Simulation summary

[r²SCAN with HSE06 band edges] cubic ordered In0.25Al0.75P (P-43m, No. 215), B_i, an ordered alloy, in the growth that favours it most, with chemical potentials relative to the elements of -0.25 eV for B (remark: a lower state may be missing; not checked against measurements): formation energy with Fermi level at valence band top (charge +2) = 1.99 eV, formation energy with Fermi level at valence band top (charge +1) = 2.50 eV, formation energy with Fermi level at valence band top (charge 0) = 4.21 eV, formation energy with Fermi level at valence band top (charge -1) = 6.23 eV, formation energy with Fermi level at valence band top (charge -2) = 9.10 eV, formation energy with Fermi level at valence band top (charge -3) = 11.61 eV
[harmonic transition-state theory on RPBE//rev-vdW-DF2] the reaction SiHCl3* → SiHCl2* + Cl* on Si-terminated TaSi2(10-12) precovered with 17.7 Ta per nm², 1.53 nm² cell (remark: an adsorbed state may be short-lived; it may split as it lands; the layer has a lower arrangement that the search missed; the saddle is mainly another motion than the bond's breaking; further bonds break past the saddle): log10 of the forward rate constant in s⁻¹ (200 °C) = 11.3, log10 of the forward rate constant in s⁻¹ (300 °C) = 11.5, log10 of the forward rate constant in s⁻¹ (400 °C) = 11.8
[hybrid DFT (HSE06)] model 2 of the a-SiO2/a-InGaZnO4 interface with a nearby oxygen vacancy, 1.8 Å into the amorphous SiO2 from interface 1, total charge 0, reaction: among the atoms of Si-Si + NH3, a step that breaks Si-H and N-H and forms Si-H and N-H (remark: one path at one site in one model; only one step of a longer route, starting from an intermediate; not checked against measurements): reaction energy (final less initial state) = 0.00 eV
[hybrid DFT (HSE06)] orthorhombic hafnium oxide HfO2 (Pca21, No. 29), Al_Hf-H_i associate, charge +1, spin 1/2, about C1 symmetry, nucleus: O with 2 Hf at 2.04 to 2.13 Å and 1 O at 2.29 Å, with the most spin (remark: a lower, rearranged state exists; the electron may be partly the host's own): principal ¹⁷O hyperfine value (smallest in size) = 54.2 MHz, principal ¹⁷O hyperfine value (middle in size) = 55.8 MHz, principal ¹⁷O hyperfine value (largest in size) = -243 MHz, core-polarization part of the isotropic ¹⁷O hyperfine coupling = 85.3 MHz
[hybrid DFT (HSE06)] Al2MgO4 spinel, Nb_Mg (remark: a further charge may be stable): highest stable charge = 3 e
[binary-encounter-Bethe (BEB) theory on G0W0 levels//ωB97X-D3(BJ)] gaseous Mo(O)H, name: hydridooxomolybdenum (remark: not checked against measurements): total electron-impact ionization cross section at 70 eV = 7.59 Å², total electron-impact ionization cross section at 100 eV = 7.42 Å², total electron-impact ionization cross section at 200 eV = 6.01 Å², total electron-impact ionization cross section at 500 eV = 3.61 Å², total electron-impact ionization cross section at 1000 eV = 2.21 Å²
[rev-vdW-DF2] SiHCl3 on Si-terminated tetragonal WSi2(112) with 6.4 preadsorbed Br atoms per nm², 1.24 nm² cell (remark: this method missed its lab check on clean surfaces; the surface itself rearranges; the layer has a lower arrangement that the search missed): adsorption energy (negative if bound) = -0.36 eV, change in adsorption energy from the clean surface (positive if weaker) = 0.04 eV
[HSE06-D3(BJ) on r²SCAN+rVV10 geometries] a bilayer of boron phosphide on WSSe (S-W-Se from the bottom) midway between AbA Bc and AbA Ca stacking, sites lettered from the bottom, anions in capitals, strained to a common lattice (remark: not checked against measurements; sensitive to the layer spacing, which this method didn't relax): energy relative to AbA Bc stacking = 41.41 meV per unit cell
[DFT (r2SCAN)] tetragonal titanium nitride Ti2N (P42/mnm, No. 136), La_Ti (remark: not checked against measurements): solution energy (against bulk La and bulk Ti) = 4.42 eV
[PBEsol ΔSCF on r²SCAN+rVV10 geometries] dried a-SiO2 with strained, exposed Si atoms and 1.4 free OH groups per nm², N atom (in C9H17N2Zr; bonded to 2 C and Zr; N-C 1.44 to 1.46 Å, N-Zr 2.05 Å) of reacted ZrCp(NMe2)3 (split into C9H17N2Zr (on O) and C2H6N (on Si)), coverage 0.69 per nm² (remark: not checked against measurements; one small patch, and a learned potential made the glass; the surface is metastable, as it has a lower form; other products may be lower): core-level N 1s binding-energy shift (relative to N bonded to 2 C and Zr in gaseous ZrCp(NMe2)3, a mean over 3 such atoms) = 0.41 eV
[DD-PBE0 on HSE06 geometries] B1 MgO, Pt_Mg, charge +1, spin 1/2, about D4h symmetry, nucleus: Pt with 6 O at 2.06 to 2.26 Å, part of the defect and with the most spin (remark: transition-metal guests' couplings missed their lab check; the orbital term is left out, and may be large): axial ¹⁹⁵Pt hyperfine coupling b (A∥ = a + 2b) = 239 MHz
[DFT (r2SCAN)] Ge (Fd-3m), ordered alloy with Pb on 1 of 16 Ge sites, neutral Ge15Pb cell of symmetry F-43m, in shear on (111) along [11-2], other stresses relaxed: true shear stress (at 21% shear strain) = 4.99 GPa, true shear stress (at 24.5% shear strain) = 5.03 GPa, true shear stress (at 28% shear strain) = 5.10 GPa, true shear stress (at 31.5% shear strain) = 5.10 GPa, true shear stress (at 35% shear strain) = 5.02 GPa, true shear stress (at 38.5% shear strain) = 4.74 GPa
[DFT (r2SCAN)] a-In-Ga-O (cation ratio In:Ga = 1:5), O atom (bonded to 3 Ga; 3.50 Å from the defect) at an O vacancy (charge +2; the missing O was bonded to 3 Ga; nearest metals Ga at 1.9 Å, Ga at 2.2 Å, Ga at 2.8 Å, Ga at 3.0 Å and Ga at 3.3 Å) (remark: such values missed their lab check; a learned potential made the glass; includes a lasting rearrangement of the glass): quadrupole coupling C_Q of ¹⁷O = 5.97 MHz, field-gradient asymmetry η = 0.66
[r²SCAN+rVV10] clean diamond C(100)(2×1), symmetric-dimer reconstruction, Cl atom (bonded to C of the surface) of reacted SiCl4 (split into Cl3Si (on C) and Cl (on C)), coverage 0.99 per nm² (remark: other products may be lower): bond length Cl-C (to the surface) = 1.78 Å, height above the adsorbate-free surface's top heavy atom = 1.6 Å
[PW6B95-D3(BJ)//ωB97X-D3(BJ)] gas-phase protolysis Pt(CH3)3Cp + HBr → Pt(CH3)3Br + CpH (remark: the same calculation in ωB97M-V missed its lab check on transition metals' reaction enthalpies): reaction enthalpy at 298 K = 22.4 kJ/mol
[RPBE on rescaled r²SCAN geometries] tetragonal Al3Zr intermetallic (I4/mmm, No. 139), substrate-free layer, 1.94 nm thick, parallel to the (001) plane, D023 structure, 13 atomic layers, both faces Al-terminated and cut 2.14 Å above the next Al/Zr layer, 300 K, current along [010] (remark: not checked against measurements): ballistic conductance per width = 12.5 G₀/nm, ballistic conductance per cross-sectional area = 0.494 ×10¹⁵ S/m², ratio to the bulk's ballistic conductance per area = 1.16, ratio to the bulk's conductivity (at the same constant relaxation time) = 1.05
[optB88-vdW//rev-vdW-DF2] Br loss from SiBr2* to give SiBr* and Br* on the Si-terminated (10-12) facet of NbSi2 already carrying 15.6 Si adatoms per nm², 1.53 nm² cell (remark: the same calculation in rev-vdW-DF2 missed its lab check on clean surfaces' barriers; the surface itself rearranges; the layer rearranges into a lower form than its reference; an adsorbed state may be short-lived; the layer has a lower arrangement that the search missed; the layer is metastable): reverse activation barrier from the separately adsorbed products = 0.12 eV
[HSE06//r²SCAN+rVV10] single Au adatom on 3%-biaxially-tensile-strained monolayer WSe2 (remark: the same calculation in r2SCAN+rVV10 missed its lab check on barriers): hopping diffusion barrier in the easiest direction = 0.007 eV
[PBEsol at r²SCAN's lattice] cubic InP (F-43m, No. 216), Be_In-Se_P associate, charge 0, C3v symmetry: mean distance from Be to 3 P neighbours (for the defect's Be, 64-site cell, one k-point) = 2.232 Å
[DFT-PBEsol] perovskite (KTaO3)_8 containing 2 substitutional Nb at Ta positions, one quasi-random cell, stress-free (remark: not checked against measurements): energy relative to 0.75 perovskite KTaO3 + 0.25 perovskite KNbO3 = 5.0 meV per formula unit
[binary-encounter-Bethe (BEB) theory on G0W0 levels//ωB97X-D3(BJ)] gaseous SiH3(dmae), name: (2-dimethylaminoethoxy)silane (remark: not checked against measurements): total electron-impact ionization cross section at 70 eV = 19.8 Å², total electron-impact ionization cross section at 100 eV = 19.3 Å², total electron-impact ionization cross section at 200 eV = 15.3 Å², total electron-impact ionization cross section at 500 eV = 8.96 Å², total electron-impact ionization cross section at 1000 eV = 5.43 Å²
[r²SCAN+rVV10] HfCp2Me2 adsorbed on bare Ru(0001), coverage 0.99 per nm², intact (remark: this method missed its lab check; partly dissociated, with a bond stretched by over 18%): adsorption energy (negative if bound) = -3.05 eV
[DFT-PBEsol] perovskite SrTiO3 with 2 Ca for Sr and 2 Zr for Ti in 8 formula units, one quasi-random cell, stress-free, space group P1, pseudocubic axes a ≤ b ≤ c (remark: not checked against measurements; the perovskite cell's tilts and polarity may come from its cation order): largest deviation of a cell angle from 90° = 0.1 degrees
[rev-vdW-DF2] Mo(110) (clean), band of the bend of CH bonded to two C and Mo (the lower in wavenumber of 2 such; one mode per cell) at the reacting site after the step RuCp2 → Ru(C5H5)* + C5H5*, 1.1 nm² cell (remark: such values missed their lab check in r2SCAN+rVV10; the product may have lower forms): harmonic wavenumber = 646 cm-1
[r²SCAN+rVV10] β-Si3N4(0001) with NH2 and NH coverages of 6.0 and 6.0 nm⁻², etch step (*N)2(*NH)SiF + HF(g) + MeOH(g) → (*N)2SiF2···*NH2 + CH3OH(g) (HF adding across the Si-N back bond (to *NH), with MeOH as the proton's relay), 1.50 nm² cell: length of the new Si-F bond in the product = 1.70 Å, length of the new N-H bond in the product = 1.05 Å
[HSE06 (partly with r²SCAN force constants) + T-matrix and Boltzmann transport] B3 AlP, Ta_Al, charge +2, no free-carrier scattering (remark: the same calculation in r2SCAN missed its lab check on dopants that give free carriers; the defect's scattering is probably a little low; from a small supercell, whose images affect the defect strongly): lattice thermal conductivity at 300 K (1e17 defects/cm³) = 104 W/(m K), lattice thermal conductivity at 300 K (1e18 defects/cm³) = 96.4 W/(m K), lattice thermal conductivity at 300 K (1e19 defects/cm³) = 72.2 W/(m K), lattice thermal conductivity at 300 K (1e20 defects/cm³) = 32.0 W/(m K), lattice thermal conductivity at 300 K (1e21 defects/cm³) = 9.04 W/(m K)
[r²SCAN+rVV10] amorphous SrTiO3, reaction Sr-O + HCl → Sr-Cl + H-O of one molecule with one Sr-O bond, at one 2.48 Å bond picked as typical, with the attacked Sr bonded to 6 O, and the leaving O to 1 Ti and 3 Sr at angles of 99°, 110° and 149° to the bond, before the molecule comes (remark: a learned potential made the glass): Bader charge of the attacked Sr = 1.61 e, Bader charge of the leaving O = -1.30 e
[ωB97X-D3(BJ)] gaseous Sn(OEt)4⁻, doublet, anion of: tetraethoxotin: zero-point energy = 7.607 eV
[HSE06 on r²SCAN geometries] amorphous In-Ga-Zn-O (In:Ga:Zn = 1:4:1), Ga atom (bonded to 5 O at 1.82 to 2.09 Å), defect-free, quenched sample 4 (remark: such values missed their lab check; a learned potential made the glass): quadrupole coupling C_Q of ⁷¹Ga = 20.2 MHz
[PBEsol on HSE06 geometries] wurtzite GaN (P63mc), Be on Ga's site next to Mg on Ga's site, charge -1, spin 1/2, about C1 symmetry, nucleus: Ga with 4 N at 1.94 to 1.96 Å, 1.96 Å from the atom with the most spin: quadrupole coupling eQVzz/h of ⁶⁹Ga = 5.51 MHz, net spin on the atom (in its Voronoi cell) = -0.002 electrons
[PBE0-D3(BJ)//ωB97X-D3(BJ)] gas-phase dipolar dissociation e⁻ + W(CO)5(thf) → W(CO)5⁻ + THF⁺ + e⁻, thf: tetrahydrofuran (remark: not checked against measurements): thermochemical threshold energy at 0 K = 8.06 eV
[ωB97M-V/SMD//B3LYP-D4] HF-facilitated splitting of the Si–N linkage of Si(NH2)2(OH)-NHSiH3 (a molecular model of silicon nitride) by water in aqueous media, 3 further explicit waters, etchant at 1 mol/L, associative path (remark: this method missed its lab check; the change with temperature is unreliable; probably overstates the barrier, as another protonated group would leave first; ωB97M-V's Si-N barriers are far below those from measured etch rates): Gibbs energy barrier at 80 °C (largest rise from the reactants or any minimum reached first, even off the path) = 77.5 kJ/mol, log10 of the Eyring rate per bond in s⁻¹ (80 °C, 1 mol/L of etchant) = 1.4